Computed values

Formula & Space group & Case & Functional & Remark & Calculated smallest direct gap [eV] \\
\hline
(010)-oriented AuGaTe₃ surface & P-1 & 12.8 Å thick & LDA & doubtful: the gap is so narrow that the bands may be crossed or inverted & 0.080 \\
(110)-oriented BeSnSb₂ surface & I-42d & 19.2 Å thick & HSE06 & - & 0.751 \\
(100)-oriented Rb₂PdSSe surface & Cmc2₁ & 3.7 Å thick & HSE06 & - & 1.499 \\
Ba2BiSbO6 & C2/m & - & LDA & - & 2.694 \\
CdHg2SeTe2 & Cmc21 & (100) surface, 20.2 Å film & LDA & - & 0.321 \\
In2GaN3 & P-3m1 & - & PBEsol+D3(BJ) & - & 0.542 \\
(10-10)-oriented NaRhS₂ surface & P-3m1 & 9.3 Å thick & HSE12s & - & 1.322 \\
(100)-oriented La₂PdO₂ surface & I4/mmm & 7.9 Å thick & HISS & - & 0.576 \\
Sn₂GeS₂Se₄ & C2/m & freestanding sheet, 1 monolayer & HSE06+D3 & doubtful: differences from other cells or methods may come from unequal k-meshes, smearings or other settings & 1.274 \\
Pb3Sn2S4Se & I4mm & (100) surface, 8.3 Å film & HSE06 & doubtful: the cells may differ in a second way, such as a distortion that only some of them made, so their differences needn't come from the stated change & 1.518 \\
(10-10)-oriented Pb₂CdSe₃ surface & P-3m1 & 7.3 Å thick & HSE06 & - & 1.499 \\
(101)-oriented AuGaSe₂ surface & P4₂/m & 4.4 Å thick & HSEsol & - & 3.004 \\